r2SCAN-D4//ωB97X-D3(BJ) predicts that the gas-phase protolysis SiHCl3 + HI → SiHCl2I + HCl (remark: the same calculation in ωB97M-V missed its lab check on activation energies) has a H(TS) − H(separated reactants) at 298 K on the singlet (S = 0) surface of 147.1 kJ/mol.

optB88-vdW//r2SCAN+rVV10 predicts that butylamine adsorbed on a-Al2O3 (7.2 OH/nm²) (1.11 nm² surface unit cell) (remark: not checked against measurements; one patch of a glass that a learned potential made; the slab has a lower form) has an energy change on adsorption of the intact molecule (negative if bound) of -1.78 eV.

B2GP-PLYP-D3(BJ)//ωB97X-D3(BJ) gives the gas-phase dissociative ionization e⁻ + NbO2Cl → NbO2 + Cl⁺ + 2 e⁻ (remark: not checked against measurements) a thermochemical threshold at 0 K of 17.57 eV.

r2SCAN + one-dimensional multiphonon theory with HSE06 coupling gives an oxygen-site vacancy in monoclinic ZrO2 (on O bonded to 3 Zr at 2.09 Å on average, magnetization 1 μB per cell at charge +1 and 0 μB per cell at charge 0, not the lowest-energy form at charge 0) (remark: other routes probably dominate; such values missed their lab check badly, and real capture can be far faster) an electron capture cross section by direct multiphonon emission at room temperature for the defect in charge state +1 of 1.1e-14 cm².

r2SCAN+rVV10 predicts that the reaction Ru(dmbd)(CO)3 → Ru(dmbd)(CO)2* + CO (Ru(dmbd)(CO)3 = tricarbonyl(2,3-dimethylbutadiene)ruthenium) at a full inhibitor layer of acetylacetone (enol) (bound by Hacac + NH2* → C5H7O2* + NH3; 3.4 per nm²), less one molecule per cell, on amorphous Si3N4 with 4.3 NH2 and 4.3 NH per nm² (1.16 nm² cell) (remark: not checked against measurements; a spectator ligand has slipped on or left its metal; its edge-sharing tetrahedra may be unusually reactive; one patch of a glass that a learned potential made; the slab has a lower form) has a ΔE_rxn (separated reactants → separated products) of 2.25 eV.

DD-PBE0 gives O-vacancy defect in an a-In-Ga-O film composition of In:Ga = 1:2 (atomic) (site-averaged value) (remark: a learned potential made the glass; not checked against measurements; only 15 of 32 sites gave a value; in r2SCAN it would probably ionise first at most sites; a larger cell would probably lower r2SCAN's barrier at most sites) an E_m,min for one vacancy hop, q = 0 of 1.72 eV.

a collision-limit estimate on ωB97M-V//PBE0-D3(BJ) gives the gas-phase reaction AlMe2(iPr) → AlMe2 + iPr (remark: not checked against measurements) an upper-limit estimate of log10(k_∞ / s⁻¹) at T = 200 °C of -15.3, an upper-limit estimate of log10(k_∞ / s⁻¹) at T = 300 °C of -9.4 and an upper-limit estimate of log10(k_∞ / s⁻¹) at T = 400 °C of -5.2.

transition-state theory on r2SCAN+rVV10 gives a Ru adatom on Au(111) (remark: this method missed its lab check on barriers; only a scale, as the barrier is under 3 kT) a hop frequency per pathway in the easiest direction at 100 °C of 1.7e+11 s⁻¹, a hop frequency per pathway in the easiest direction at 250 °C of 3.6e+11 s⁻¹ and a hop frequency per pathway in the easiest direction at 400 °C of 5.5e+11 s⁻¹.

transition-state theory on r2SCAN+rVV10 gives the reaction [C2H3O2]H* + Ru(EtCp)2 → [C2H3O2]Ru(EtCp)* + EtCpH (Ru(EtCp)2 = bis(ethylcyclopentadienyl)ruthenium) at a full inhibitor layer of acetic acid (bound by AcOH + OH* → C2H3O2* + H2O; 3.9 per nm²) on a-Ta2O5 (4.7 OH/nm²) (1.27 nm² slab cell, gas phase at 10 Pa) (remark: not checked against measurements; one patch of a glass that a learned potential made; the reference layer relaxed to a lower form; the slab has a lower form; with estimated vibrations) a common logarithm of the net per-site reaction rate in s⁻¹ at 150 °C, competition from other reactions ignored of -11.4, a common logarithm of the net per-site reaction rate in s⁻¹ at 250 °C, competition from other reactions ignored of -9.3 and a common logarithm of the net per-site reaction rate in s⁻¹ at 350 °C, competition from other reactions ignored of -7.8.

r2SCAN on r2SCAN+rVV10 geometries gives a C atom (in C8H25MoN4; bonded to 3 H and N; one of 8 alike) of reacted Mo(NMe2)4 (turned into C8H25MoN4 (with H from the slab, on O)) on amorphous SiO2 with 4.1 OH per nm² (coverage 0.69 per nm²) (remark: one small patch, and a learned potential made the glass; the surface is metastable, as it has a lower form; other products may be lower) an atoms-in-molecules (AIM) charge on C in the ground state of 0.32 e, a Bader charge of C with the core hole (hole charge included) of -0.76 e, a Bader electron gain ΔN of the adsorbate in response to core ionization (overestimates the transferred charge) of 0.07 and an initial-state C 1s CLS range over like atoms (max − min) of 0.52 eV.

r2SCAN+rVV10 predicts that AlMe3 adsorbed on bare β-Ga2O3(010) (molecular adsorbate, areal density 0.73 nm⁻²) (remark: not checked against measurements; partly dissociated, with a bond stretched by over 18%; counts from the monomer, though the vapour can be largely dimers; the surface is metastable, as it has a lower form; at best metastable, as a reacted form is lower in r2SCAN+rVV10) has an adsorption energy, defined as E(adsorbate/surface) − E(surface) − E(free adsorbate) of -2.72 eV.

PBEsol on HSE06 geometries predicts that a complex of hydrogen in an interstitial position and a germanium dopant on a silicon site in 4H-SiC (P6_3mc) (4H polytype, charge 0, spin 1/2, on the quasi-cubic site of Si, about Cs symmetry, nucleus: H with 3 Si at 1.93 to 1.95 Å and 3 C at 2.09 to 2.12 Å, part of the defect and with the most spin) (remark: this charge is never the stable one) has a ¹H Fermi contact coupling of 889 MHz, an electron–nuclear dipolar coupling A_dip of ¹H (A∥ = A_iso + 2A_dip) of -0.44 MHz and a ∫(ρ↑ − ρ↓) dV over the atom's Voronoi cell of 0.421 electrons.

transition-state theory on optB88-vdW//r2SCAN+rVV10 predicts that the reaction [C6H6N]* + Zr(NMe2)4 → NMe2* + [C6H6N]Zr(NMe2)3* (Zr(NMe2)4 = tetrakis(dimethylamido)zirconium) at a full inhibitor layer of aniline (bound by aniline → C6H6N* + ½ H2; 4.5 per nm²), less one molecule per cell, on pristine TiN(100) (1.78 nm² slab cell, gas phase at 10 Pa) (remark: not checked against measurements; an unconfirmed saddle; with estimated vibrations) has an Arrhenius activation energy for reaction from the adsorbed state (250 °C) of 1.48 eV, a log10 of the rate constant from the adsorbed state in s⁻¹ at 250 °C of -6.8 and a base-10 logarithm of the per-site forward rate in s⁻¹ at 250 °C, assuming no reverse reaction of -13.2.

rev-vdW-DF2 predicts that CH3NCHC(CH2)OH* on the Ni-terminated δ-Ni2Si(100) surface (axes b < a < c) has a shortest C-Ni distance (adsorbate C, surface Ni) of 2.04 Å, a shortest N-Ni distance (adsorbate N, surface Ni) of 1.97 Å, a maximum C–C bond distance in the adsorbate of 1.47 Å, a d(C–O) in the adsorbate of 1.34 Å and a longest C-N bond length in the adsorbate of 1.46 Å.

TASK gives interstitial O atom in the vicinity of the a-HfO2/a-In3GaZn2O8 interface (5.8 Å into the amorphous In3GaZn2O8 from interface 2, bonded to 1 O at charge +2, bonded to 1 Ga + 2 In + 1 Zn at charge -2) (remark: one site in one model; includes a wider rearrangement of the stack; the defect moves or rebonds away from this site; not converged with the cell's size; the same calculation in HSE06 missed its lab check) an effective U for charge state +1 of -1.26 eV.

r²SCAN predicts that the O-site N dopant in amorphous InGaZnO (In/Ga/Zn = 3/1/1) (in the 0 charge state, where nitrogen bonds to zinc at 1.91 Å and to indium atoms at 2.04 and 2.05 Å) (remark: a learned potential made the glass) has an AIM charge q(N) of that atom of -1.10 e.